First-principles data

γ-Ag2WO4 [Fd-3m] was studied in DFT (r2SCAN), where its silver 4d occupation number per atom equals 9.9, its barycentre of the filled part of the Ag 4d band referenced to the valence band edge E_v equals -1.45 eV, its tungsten 5d occupation number per atom equals 3.2, its barycentre of the filled part of the W 5d band referenced to the valence band edge E_v equals -4.86 eV, its oxygen 2p occupation number per atom equals 4.9 and its barycentre of the filled part of the O 2p band referenced to the valence band edge E_v equals -3.52 eV.
Within DFT (r2SCAN), La2GeSi [Amm2] is found to have a germanium 4p occupation number per atom of 2.8, a Ge 4p-band center vs. E_F (occupied states) of -2.35 eV, a silicon 3p occupation number per atom of 2.8 and a Si 3p-band center vs. E_F (occupied states) of -2.41 eV.
Within DFT (r2SCAN), As3Cu4PSr2 [P-4m2] is found to have a phosphorus 3p occupation number per atom of 4.0 and a P 3p-band center vs. E_F (occupied states) of -3.64 eV.
Pu2OBr8 [Immm] was studied in r²SCAN+rVV10, where its bromine 4p occupation number per atom equals 5.1 and its barycentre of the filled part of the Br 4p band referenced to the valence band edge E_v equals -1.39 eV.
IrO6PtZn [P-31c] was studied in DFT (r2SCAN), where its oxygen 2p occupation number per atom equals 4.9 and its barycentre of the filled part of the O 2p band referenced to the valence band edge E_v equals -3.96 eV.
BaIn2PdPt [P4/nmm] was studied in DFT (r2SCAN), where its indium 5s occupation number per atom equals 1.4, its In 5s-band center vs. E_F (occupied states) equals -5.54 eV, its indium 5p occupation number per atom equals 2.1 and its In 5p-band center vs. E_F (occupied states) equals -2.68 eV.
AuGa4Pd3Sr2 [P-4m2] was studied in DFT (r2SCAN), where its gallium 4p occupation number per atom equals 2.3 and its Ga 4p-band center vs. E_F (occupied states) equals -2.74 eV.
C17H16Br2N2 [P-1] was studied in r²SCAN+rVV10, where its bromine 4p occupation number per atom equals 5.0 and its barycentre of the filled part of the Br 4p band referenced to the valence band edge E_v equals -2.92 eV.
Within DFT (r2SCAN), Pt5AuZn2 [Pbam] is found to have a platinum 5d occupation number per atom of 9.1, a Pt 5d-band center vs. E_F (occupied states) of -3.12 eV, a gold 5d occupation number per atom of 9.7, an Au 5d-band center vs. E_F (occupied states) of -4.67 eV, a zinc 3d occupation number per atom of 10 and a Zn 3d-band center vs. E_F (occupied states) of -7.11 eV.
Within DFT (r2SCAN), MgPd2Zn2Zr [P-3m1] is found to have a zirconium 4d occupation number per atom of 3.3, a Zr 4d-band center vs. E_F (occupied states) of -2.16 eV, a palladium 4d occupation number per atom of 9.5, a Pd 4d-band center vs. E_F (occupied states) of -3.40 eV, a zinc 3d occupation number per atom of 10 and a Zn 3d-band center vs. E_F (occupied states) of -7.35 eV.
IrPd4Ti5 [P4/mmm] was studied in DFT (r2SCAN), where its titanium 3d occupation number per atom equals 2.8, its Ti 3d-band center vs. E_F (occupied states) equals -1.95 eV, its iridium 5d occupation number per atom equals 7.9, its Ir 5d-band center vs. E_F (occupied states) equals -3.56 eV, its palladium 4d occupation number per atom equals 9.2 and its Pd 4d-band center vs. E_F (occupied states) equals -3.82 eV.
Within DFT (r2SCAN), AuGa3In [P2_1/m] is found to have a gold 5d occupation number per atom of 9.5, an Au 5d-band center vs. E_F (occupied states) of -5.52 eV, an indium 5s occupation number per atom of 1.2, an In 5s-band center vs. E_F (occupied states) of -4.58 eV, an indium 5p occupation number per atom of 1.6 and an In 5p-band center vs. E_F (occupied states) of -4.03 eV.
Within DFT (r2SCAN), Cu3Er2S5Tl [Cmcm] is found to have a sulfur 3p occupation number per atom of 4.8 and a barycentre of the filled part of the S 3p band referenced to the valence band edge E_v of -3.53 eV.
BLa3N2O3 [Pnma] was studied in DFT (r2SCAN), where its oxygen 2p occupation number per atom equals 4.7, its barycentre of the filled part of the O 2p band referenced to the valence band edge E_v equals -2.84 eV, its nitrogen 2p occupation number per atom equals 4.0 and its barycentre of the filled part of the N 2p band referenced to the valence band edge E_v equals -1.92 eV.
AgCu3 [C2/m] was studied in DFT (r2SCAN), where its copper 3d occupation number per atom equals 9.8, its Cu 3d-band center vs. E_F (occupied states) equals -2.82 eV, its silver 4d occupation number per atom equals 9.8 and its Ag 4d-band center vs. E_F (occupied states) equals -5.24 eV.
BaLaGa [P4/nmm] was studied in DFT (r2SCAN), where its gallium 4s occupation number per atom equals 1.4, its Ga 4s-band center vs. E_F (occupied states) equals -5.52 eV, its gallium 4p occupation number per atom equals 2.7 and its Ga 4p-band center vs. E_F (occupied states) equals -0.94 eV.
Ba2Pd3Sb4Sc [P-4m2] was studied in r²SCAN+rVV10, where its antimony 5s occupation number per atom equals 1.7, its Sb 5s-band center vs. E_F (occupied states) equals -9.43 eV, its antimony 5p occupation number per atom equals 3.9 and its Sb 5p-band center vs. E_F (occupied states) equals -2.83 eV.
InSrZn2 [Pmma] was studied in DFT (r2SCAN), where its zinc 3d occupation number per atom equals 10, its Zn 3d-band center vs. E_F (occupied states) equals -7.61 eV, its indium 5s occupation number per atom equals 1.6, its In 5s-band center vs. E_F (occupied states) equals -5.31 eV, its indium 5p occupation number per atom equals 3.0 and its In 5p-band center vs. E_F (occupied states) equals -1.97 eV.
Cl6CsCu2Rb2 [C2/m] was studied in r²SCAN+U+rVV10, where its cesium 5p occupation number per atom equals 6.0, its Cs 5p-band center vs. E_F (occupied states) equals -7.26 eV, its rubidium 4p occupation number per atom equals 6.0, its Rb 4p-band center vs. E_F (occupied states) equals -10.04 eV, its copper 3d occupation number per atom equals 9.6 and its Cu 3d-band center vs. E_F (occupied states) equals -2.66 eV.
Al3Ir4Sc [P4/mmm] was studied in DFT (r2SCAN), where its scandium 3d occupation number per atom equals 2.0, its Sc 3d-band center vs. E_F (occupied states) equals -3.84 eV, its iridium 5d occupation number per atom equals 8.1, its Ir 5d-band center vs. E_F (occupied states) equals -3.88 eV, its aluminum 3p occupation number per atom equals 2.2 and its Al 3p-band center vs. E_F (occupied states) equals -5.16 eV.
Within r²SCAN+rVV10, Se2TeZn3 [Cc] is found to have a zinc 3d occupation number per atom of 10, a barycentre of the filled part of the Zn 3d band referenced to the valence band edge E_v of -6.68 eV, a tellurium 5s occupation number per atom of 1.9, a barycentre of the filled part of the Te 5s band referenced to the valence band edge E_v of -10.99 eV, a tellurium 5p occupation number per atom of 5.1 and a barycentre of the filled part of the Te 5p band referenced to the valence band edge E_v of -2.19 eV.
Within DFT (r2SCAN), Hf5ScZr2 [Fmm2] is found to have a scandium 3d occupation number per atom of 1.8, a Sc 3d-band center vs. E_F (occupied states) of -1.34 eV, a hafnium 5d occupation number per atom of 3.0, a Hf 5d-band center vs. E_F (occupied states) of -1.53 eV, a zirconium 4d occupation number per atom of 3.1 and a Zr 4d-band center vs. E_F (occupied states) of -1.56 eV.
Within DFT (r2SCAN), Cu2GeO3 [Cc] is found to have a copper 3d occupation number per atom of 9.7, a barycentre of the filled part of the Cu 3d band referenced to the valence band edge E_v of -1.35 eV, a germanium 4s occupation number per atom of 0.6, a barycentre of the filled part of the Ge 4s band referenced to the valence band edge E_v of -10.09 eV, a germanium 4p occupation number per atom of 1.0 and a barycentre of the filled part of the Ge 4p band referenced to the valence band edge E_v of -7.04 eV.
BSeF [Pm] was studied in r²SCAN+rVV10, where its boron 2p occupation number per atom equals 1.5, its barycentre of the filled part of the B 2p band referenced to the valence band edge E_v equals -4.58 eV, its selenium 4p occupation number per atom equals 4.0, its barycentre of the filled part of the Se 4p band referenced to the valence band edge E_v equals -2.79 eV, its fluorine 2p occupation number per atom equals 5.4 and its barycentre of the filled part of the F 2p band referenced to the valence band edge E_v equals -5.77 eV.